First-principles data

cubic BN
functional: BLYP
CBM effective mass: 0.40 m_e

cuprite Cu2O, +1% biaxial strain in the (001) plane
functional: PBE+D3
CBM effective mass: 0.95 m_e
experimental value: unstrained Cu2O (cuprite, Pn-3m): electron mass = 0.99 m_e (polaron mass, before polaron correction)

zincblende AlP (space group F-43m), at 2 GPa
functional: PBEsol+D3
CBM effective mass: 0.31 m_e

ScAgS2 (space group P3m1)
functional: SCAN
CBM effective mass: 0.93 m_e

layered LiCoO2, at 10 GPa
functional: GGA-PBE
CBM effective mass: 1.60 m_e

Li8TeO3 (space group Pm-3m)
functional: GGA-PBEsol
CBM effective mass: 0.54 m_e

antifluorite K2S
functional: GLLB-SC
CBM effective mass: 0.45 m_e

wurtzite ZnO (space group P63mc), +0.75% biaxial strain in the (0001) plane
functional: PW91
CBM effective mass: 0.15 m_e
experimental value: unstrained ZnO (wurtzite, P63mc): electron mass = 0.28 m_e (isotropic)